{"formula": "Zr2P2O", "sg": "C2/m, monoclinic", "case": "ε_biax = -3% in the (100) plane, all other strains zero", "xc": "PET-MAD-S 1.6 (machine-learned potential)", "lowest optical phonon at the zone centre (negative if imaginary) [cm⁻¹]": 105.6}
{"formula": "RbMgH2F", "sg": "P4/mmm, tetragonal", "xc": "HSE06", "lowest optical phonon at the zone centre (negative if imaginary) [cm⁻¹]": 157.5}
{"formula": "TaTi2W3", "sg": "P4/mmm, tetragonal", "xc": "PET-OMat-S (machine-learned potential)", "lowest optical phonon at the zone centre (negative if imaginary) [cm⁻¹]": 62.27}
{"formula": "TiNbMoZn", "sg": "P4mm, tetragonal", "xc": "HSE06", "lowest optical phonon at the zone centre (negative if imaginary) [cm⁻¹]": 133.4}
{"formula": "pyrite-type SiN2", "case": "+2% [111] uniaxial strain", "xc": "PBEsol", "lowest optical phonon at the zone centre (negative if imaginary) [cm⁻¹]": 396.9, "mean electronic relative permittivity": 5.642, "long-wavelength refractive index (mean over directions)": 2.375, "birefringence (extraordinary less ordinary index)": 0.030}
{"formula": "GaAl3N3P", "sg": "Cm", "case": "+3% biaxial strain in the (010) plane", "xc": "PBEsol", "lowest optical phonon at the zone centre (negative if imaginary) [cm⁻¹]": 136.4}
{"formula": "Ga2NSb", "sg": "Pmc21", "case": "at 2 GPa", "xc": "r²SCAN", "lowest optical phonon at the zone centre (negative if imaginary) [cm⁻¹]": 38.76}
{"formula": "B5N4P", "sg": "I-4", "case": "+0.8% uniaxial strain along [001]", "xc": "r²SCAN", "lowest optical phonon at the zone centre (negative if imaginary) [cm⁻¹]": 512.4, "mean lattice thermal conductivity at 300 K [W/(m K)]": 170.6, "lattice thermal conductivity across the c axis at 300 K [W/(m K)]": 167.3, "lattice thermal conductivity along the c axis at 300 K [W/(m K)]": 177.2, "mean lattice thermal conductivity at 300 K with a single isotope of each element [W/(m K)]": 197.0}
{"formula": "GaSnSe3", "sg": "P-31m", "xc": "LDA", "lowest optical phonon at the zone centre (negative if imaginary) [cm⁻¹]": 35.72}
{"formula": "LaNiAl3", "sg": "I-4m2, tetragonal", "case": "in the LaNiGa3 lattice", "xc": "SevenNet-l3i5 (machine-learned potential)", "lowest optical phonon at the zone centre (negative if imaginary) [cm⁻¹]": 66.65}
{"formula": "InAl3Se4", "sg": "P6_3mc, hexagonal", "case": "under 4.5 GPa pressure", "xc": "HSE06+D3(BJ)", "lowest optical phonon at the zone centre (negative if imaginary) [cm⁻¹]": 21.20}
{"formula": "Sr5SSe4", "sg": "I4/mmm, tetragonal", "case": "under 3 GPa pressure", "xc": "r²SCAN", "lowest optical phonon at the zone centre (negative if imaginary) [cm⁻¹]": 43.71, "mean electronic relative permittivity": 4.728, "long-wavelength refractive index (mean over directions)": 2.174, "birefringence (extraordinary less ordinary index)": -0.002}